First-principles data

Task: estimate the B3LYP-D4/C-PCM result for TS3 for W–O cleavage by H₃PO₄ in the WO₃ cluster model WO₂(OH)-OWO₂OH in aqueous solution (4 further explicit waters, etchant at 1 mol/L, a path on which the metal first binds the new group; at this point: H transfer).
Answer: W-O distance (bond to the leaving group) 2.317 Å and magnitude of the imaginary frequency 693 cm-1